Calculated properties

atomic hydrogen occupying a subsurface interstice of nickel/silicon-terminated NiSi(010) (axes b < a < c, H adlayer of 10.4 atoms/nm² (6 per cell), minimum-energy site ≤ 2.15 Å deep for the most weakly bound atom, with the rest left on the surface) was studied in BEEF-vdW on rescaled rev-vdW-DF2 geometries (remark: the same calculation in rev-vdW-DF2 missed its lab check on pure metals), where its E_rel with respect to H_ads equals 0.90 eV.
Within ωB97M-V//ωB97X-D3(BJ), gaseous Ru(CO)4(py) (name: tetracarbonyl(pyridine)ruthenium) (remark: not checked against measurements) is found to have a first vertical ionization energy of 7.34 eV, an adiabatic IE of 6.35 eV, an EA_v of 0.41 eV, an adiabatic EA (anion relaxes to weakly associated fragments) of 1.00 eV and a vertical detachment energy of the anion (weakly bound fragments) of 2.57 eV.
Within DFT (r2SCAN), the N–Hf complex (N_i–Hf_Al) in wurtzite AlN [P6_3mc, no. 186] (charge +1, C1 but nearly Cs symmetry, local vibrational mode: the only one, mainly a stretch of N-N) (remark: the structure changed as it relaxed) is found to have a ν_harm(¹⁵N) − ν_harm(¹⁴N) for isotopic substitution of the defect N of -20.2 cm⁻¹ and a ¹⁴N → ¹⁵N isotope shift of the harmonic frequency for an N atom 1.36 Å from the defect N atom of -21.9 cm⁻¹.
a bilayer of GaSe-type Ga2SSe (S-Ga-Ga-Se from the bottom) on SnS2 midway between AbC AbbA and AbC BccB stacking (stacking sequence read from the bottom up, capital letters denote anions, lattice-matched by strain) was studied in optB86b-vdW (remark: not checked against measurements; sensitive to the choice of valence shells), where its energy relative to AbC AbbA stacking equals 18.36 meV per unit cell and its spacing of the atomic planes bounding the van der Waals gap equals 3.157 Å.
Within r2SCAN molecular dynamics, the recoil ejection of F from the surface of fluorinated bixbyite In2O3(111), with 10.1 F per nm² (PKA: F with 2 F–In bonds to the surface, depth from topmost atom: 0.39 Å, direction: outward normal, cell: 1.78 nm², temperature: 0 K) (remark: not checked against measurements; from the kinematics of one elastic head-on hit from behind, so not a sputtering threshold) is found to have a binary-collision lower limit on the He ion energy needed for the threshold recoil of 9.15 eV, a binary-collision lower limit on the Ne ion energy needed for the threshold recoil of 5.26 eV, a binary-collision lower limit on the Ar ion energy needed for the threshold recoil of 6.02 eV, a binary-collision lower limit on the Kr ion energy needed for the threshold recoil of 8.73 eV, a binary-collision lower limit on the Xe ion energy needed for the threshold recoil of 11.9 eV and a critical electron-beam energy for recoil ejection of 43.7 keV.
Within DD-r2SCAN, the H–Ti complex (H_i–Ti_Hf) in monoclinic HfO2 [P2_1/c, no. 14] (total spin moment of 1 μB in the -2 charge state and 2 μB in the -3 charge state) (remark: the pair isn't bound at some charges) is found to have a (2-/3-) defect level above the top of the valence band of 5.86 eV and a (2-/3-) defect level below the bottom of the conduction band of 0.72 eV.
aqueous [V(C6H4O2)(H2O)4]⁺ (octahedral, triplet, ligand bound by 2 phenolic O; ligand, in any protonation state: catecholate) was studied in ωB97M-V/SMD//B3LYP-D4 with no outer waters, where its IAO charge on V equals 1.46 e, its IAO charge on the catecholate ligand equals -1.17 e, its IAO group charge averaged over the water ligands equals 0.18 e, its partial charge on the most positive H atom from intrinsic atomic orbital analysis equals 0.445 e and its Nα − Nβ on V equals 2.00.
An ordered monolayer of the phosphonic acid C18H39O3P (R-PO(OH)2 → RPO3H* + ½ H2, R = octadecyl) on theta-TaN(0001) terminated by Ta was studied in r2SCAN+rVV10 on rev-vdW-DF2 geometries (remark: not checked against measurements; the uncoated surface has a lower, rebuilt form; a small difference, which magnifies errors; at one density or more, a head's P has sunk onto the metal, so it's no plain phosphonate; at one density or more, a packing that reacted further is lower, so the layer may not last; at one density or more, a proton has passed between the heads, so the equation gives their average form), where its differential reaction energy per molecule from 3.36 to 3.84 molecules/nm² (negative = favorable) equals -7.5 eV and its differential reaction energy per molecule from 3.84 to 4.48 molecules/nm² (negative = favorable) equals -4.1 eV.
Within HSE06 ΔSCF on r2SCAN geometries, the B–B complex (BC–BC) in 4H-SiC (4H polytype, charge 0, on the C site with 4 Si at 1.89 Å, atom: C with 4 Si at 1.89 to 1.91 Å, 3.2 Å from the defect) (remark: such values missed their lab check) is found to have a C 1s BE shift referenced to the same crystallographic site in the pristine host of 0.15 eV and a C 1s core-level shift with respect to the site-averaged pristine bulk value of 0.18 eV.
Within ωB97M-V/SMD//B3LYP-D4, the third transition state in the aqueous cleavage of the Si-H bond of SiF3-H by water (helped by NH3) (3 further explicit waters, etchant at 1 mol/L, associative path; at this point: Si-H breaks and 3 H transfers) is found to have a Wiberg bond index of the Si–H bond to the leaving group of 0.43, an intrinsic atomic orbital partial charge on the central silicon atom of 1.83 e and a leaving H atom charge (IAO) of -0.28 e.
Vacancy-assisted Ru migration in Al [Fm-3m, no. 225] (substitutional on the Al site, paired with V_Al) was studied in RPBE on r2SCAN geometries (remark: the same calculation in r2SCAN missed its lab check on differences between solutes), where its activation energy of diffusion with equilibrium vacancies equals 2.40 eV and its activation energy of diffusion at a fixed vacancy concentration equals 1.85 eV.
Within r2SCAN + harmonic transition-state theory, a dangling bond on Si back-bonded to one Ge, one O and one Si near the interface between SiO2 and Si0.5Ge0.5(001) strained to the Si lattice (0.7 Å into the Si0.5Ge0.5 from interface 2, total charge 0, reaction: Si-H + HF → Si-F + H2) (remark: one path at one site in one model; the products have a lower arrangement; only H's modes are counted; no tunnelling; not checked against measurements) is found to have a kH/kD for the reverse reaction at 125 °C of 1.9 and a kH/kD for the reverse reaction at 400 °C of 2.0.